{"formula": "a-SiO₂ with a surface OH coverage of 4.1 per nm²", "case": "reaction [C2H3O2]* + MoCl5 → Cl* + [C2H3O2]MoCl4 at a full inhibitor layer of acetic acid (bound by AcOH + OH* → C2H3O2* + H2O; 3.4 per nm²), less one molecule per cell,, 1.45 nm² supercell, gas pressure 10 Pa", "xc": "transition-state theory on optB88-vdW//r2SCAN+rVV10", "remark": "not checked against measurements; an unconfirmed saddle; one patch of a glass that a learned potential made; the slab has a lower form; with estimated vibrations", "base-10 logarithm of the unimolecular rate constant from the adsorbed state in s⁻¹ at 400 °C": 1.4}
{"formula": "amorphous Si₃N₄, surface groups: 4.3 NH₂/nm² + 4.3 NH/nm²", "case": "reaction RuO4 → RuO4* (in which the surface's Si-N bond parts) at a full inhibitor layer of methanesulfonic acid (bound by MeSO3H + NH2* → CH3SO3* + NH3; 3.4 per nm²), less one molecule per cell,, 1.16 nm² supercell, gas pressure 10 Pa", "xc": "transition-state theory on optB88-vdW//r2SCAN+rVV10", "remark": "not checked against measurements; a structure isn't fully relaxed; from a constrained structure, not a true saddle; its edge-sharing tetrahedra may be unusually reactive; one patch of a glass that a learned potential made; the slab has a lower form; with estimated vibrations", "base-10 logarithm of the unimolecular rate constant from the adsorbed state in s⁻¹ at 250 °C": -22.9}